{"formula": "ordered Hf₀.₅Zr₀.₅O₂", "sg": "Pc, no. 7", "case": "pair made of an oxygen self-interstitial and silicon on the hafnium site (Oᵢ–Si_Hf), an ordered alloy, in its lowest form at each charge", "xc": "r2SCAN", "remark": "not checked against measurements", "transition level above valence band (+2/0) [eV]": 0.43, "pressure coefficient of the transition level's height above the valence band (+2/0) [meV/GPa]": -15, "pressure coefficient of the transition level's depth below the conduction band (+2/0) [meV/GPa]": 28}
{"formula": "c-Si", "case": "pair made of the oxygen interstitial and nitrogen at a substitutional site (Oᵢ–N_Si), in its lowest form at each charge", "xc": "HSE06", "transition level above valence band (0/-1) [eV]": 0.95, "pressure coefficient of the transition level's height above the valence band (0/-1) [meV/GPa]": -19, "pressure coefficient of the transition level's depth below the conduction band (0/-1) [meV/GPa]": 1}
{"formula": "zinc-blende GeSi", "sg": "F-43m", "case": "Zn on Ge's site", "xc": "r²SCAN with HSE06 band edges", "remark": "may be too deep; a charge may not be stable; only probably shallow", "transition level above valence band (0/-1) [eV]": 0.21, "transition level below conduction band (0/-1) [eV]": 0.88}
{"formula": "α-Ga₂O₃", "sg": "R-3c, no. 167", "case": "nitrogen interstitial (Nᵢ)", "xc": "HSE06", "remark": "a lower state may be missing; the host's gap may be too narrow; this method missed its lab check", "transition level above valence band (+3/0) [eV]": 2.39, "transition level below conduction band (+3/0) [eV]": 2.25, "transition level above valence band (0/-1) [eV]": 3.23, "transition level below conduction band (0/-1) [eV]": 1.41}
{"formula": "monoclinic HfO2", "sg": "P21/c", "case": "interstitial Ag, in its lowest form at each charge", "xc": "DD-r²SCAN", "remark": "not checked against measurements", "transition level above valence band (+2/+1) [eV]": 1.94, "pressure coefficient of the transition level's height above the valence band (+2/+1) [meV/GPa]": 1, "pressure coefficient of the transition level's depth below the conduction band (+2/+1) [meV/GPa]": 7}
{"formula": "Si₂N₂O", "sg": "Cmc2₁, no. 36", "case": "silicon vacancy (VSi), net spin 0 μB at charge -2 and 1 μB at charge -3, in a metastable form at charge -2", "xc": "r2SCAN", "remark": "this method missed its lab check", "transition level above valence band (-2/-3) [eV]": 2.67, "transition level below conduction band (-2/-3) [eV]": 2.96}
{"formula": "alpha-quartz SiO₂", "sg": "P3₂21, no. 154", "case": "pair made of tin on the silicon site and magnesium on the silicon site (SnSi–MgSi), net spin 0 μB at charge 0 and 1 μB at charge -1", "xc": "HISS", "remark": "it has rearranged away from the named sites; this method missed its lab check", "transition level above valence band (0/-1) [eV]": 3.94, "transition level below conduction band (0/-1) [eV]": 5.03}
{"formula": "rutile TiO₂", "case": "tungsten interstitial (Wᵢ)", "xc": "r²SCAN with HSE06 band edges", "remark": "a lower state may be missing; the guest may have taken a host atom's site; spin-orbit coupling matters here, and is left out; less sure for a partly filled d or f shell; an unsure finite-size correction; the host's gap is unsure", "transition level above valence band (+6/+4) [eV]": 2.66, "transition level below conduction band (+6/+4) [eV]": 0.72}
{"formula": "MgO", "sg": "Fm-3m, no. 225", "case": "iron on the magnesium site (FeMg), in its lowest form at each charge", "xc": "HSE06", "remark": "not checked against measurements", "transition level above valence band (0/-1) [eV]": 6.00, "pressure coefficient of the transition level's height above the valence band (0/-1) [meV/GPa]": 19, "pressure coefficient of the transition level's depth below the conduction band (0/-1) [meV/GPa]": 45}
{"formula": "extra La atom in H-free amorphous silicon oxycarbide with 9% C", "case": "mean over cells' lowest sites", "xc": "PBEsol on r²SCAN geometries", "remark": "not checked against measurements; the glass is a bond-switching model", "transition level above valence band (+1/0) [eV]": 3.82}
{"formula": "C", "sg": "Fd-3m", "case": "Br on C's site", "xc": "G0W0@r²SCAN + r²SCAN relaxation energies", "remark": "an unsure finite-size correction; the host's gap may be too narrow; not converged with the cell's size; not checked against measurements", "transition level above valence band (+3/+2) [eV]": 0.66, "transition level above valence band (+2/+1) [eV]": 1.81}
{"formula": "B20 RuSi", "case": "aluminum interstitial (Alᵢ)", "xc": "HSE06", "remark": "an unsure finite-size correction; a lower state may be missing; spin-orbit coupling matters here, and is left out; a less sure level; a level near a band edge may be too shallow; this method missed its lab check", "transition level above valence band (+3/+2) [eV]": 0.31, "transition level below conduction band (+3/+2) [eV]": 0.44, "transition level above valence band (+2/+1) [eV]": 0.73, "transition level below conduction band (+2/+1) [eV]": 0.02}
{"formula": "an extra Zn atom in amorphous ZrO2", "case": "mean over cells' lowest sites", "xc": "r2SCAN", "remark": "not checked against measurements; a learned potential made the glass; charge or spin leaves the guest in some cells; a charge between them is left out, as it didn't stay on the guest", "transition level above valence band (+2/0) [eV]": 3.38}
{"formula": "wurtzite BeO", "sg": "P63mc", "case": "Si on Be's site", "xc": "G0W0@r²SCAN + r²SCAN relaxation energies", "remark": "the host's gap may be too narrow; not converged with the cell's size; not checked against measurements", "transition level above valence band (0/-2) [eV]": 8.86}
{"formula": "ordered In₀.₁₂₅Al₀.₈₇₅N", "sg": "Cm, no. 8", "case": "potassium on the aluminum site (KAl), an ordered alloy, on the 2a site with 4 N neighbours at a mean 1.91 Å", "xc": "r²SCAN with HSE06 band edges + a polaron self-interaction correction", "remark": "a lower state may be missing; the host's gap may be too narrow", "transition level above valence band (-1/-2) [eV]": 2.31, "transition level below conduction band (-1/-2) [eV]": 2.22}
{"formula": "beta-Si₃N₄", "case": "carbon interstitial (Cᵢ), net spin 1 μB at charge +3 and 0 μB at charge +2, in a metastable form at charge +2", "xc": "DD-r²SCAN", "transition level above valence band (+3/+2) [eV]": 1.19, "transition level below conduction band (+3/+2) [eV]": 5.76}